{"formula": "non-crystalline In2O3", "case": "reaction In-O + HF → In-F + H-O of one molecule with one In-O bond, at one 2.24 Å bond picked for a low transition state, with the attacked In bonded to 5 O, and the leaving O to 4 In at angles of 97°, 101° and 135° to the bond, in the product", "xc": "r²SCAN+rVV10", "remark": "a learned potential made the glass; other bonds change too; the molecule falls apart with no barrier", "distance between the attacked In and the leaving O [Å]": 3.29, "distance from the molecule-derived F to the attacked In site [Å]": 2.13, "distance between the attacking molecule's fluorine and the transferring hydrogen [Å]": 1.50, "distance between the leaving O and the transferred H [Å]": 0.99}
{"formula": "non-crystalline InGaZnO4", "case": "reaction In-O + H2O → In-OH + H-O of one molecule with one In-O bond, at one 2.12 Å bond picked for a low transition state, with the attacked In bonded to 6 O, and the leaving O to 1 Zn and 2 In at angles of 116° and 138° to the bond, with the molecule beside it, before it reacts", "xc": "r²SCAN+rVV10", "remark": "a learned potential made the glass; other bonds change too", "distance between the attacked In and the leaving O [Å]": 2.17, "distance from the molecule-derived O to the attacked In site [Å]": 3.06, "distance between the attacking molecule's oxygen and the transferring hydrogen [Å]": 0.99, "distance between the leaving O and the transferred H [Å]": 1.99}